According to r²SCAN, Cu6GeWSe8 (space group F-43m, cubic) (remark: doubtful: the gap is so narrow that the bands may be inverted) has a hole effective mass m_h* harmonically averaged over directions of 0.229 m₀.
According to rMS-RPBEl, LiAg2SbSe4 (space group I-42m, tetragonal) (remark: doubtful: the gap is so narrow that the bands may be inverted) has a hole effective mass m_h* harmonically averaged over directions of 0.205 m₀.
According to DFT-LDA, S (space group C2/c) (+3% shear strain between [010] and [001]) has a hole effective mass m_h* harmonically averaged over directions of 0.305 m₀, an E(ε) − E(0) of 0.983 meV atom⁻¹ and a τ_shear of 0.484 GPa.
At the AM05 level, Sr2TeSe2 (space group I4/mmm, tetragonal) (under 2 GPa pressure) shows a hole effective mass m_h* harmonically averaged over directions of 0.483 m₀.